With AMSET (on r2SCAN's bands), we obtain for Ba4In2Te2Se5 in P4/mbm a photodiode electron mobility μn of 2.3 cm²/Vs and a mobility μp of holes in the photodiode material of 5.8 cm²/Vs.
With r2SCAN meta-GGA, we obtain for CuGeAsS in Pca21 a compression modulus of 75 GPa.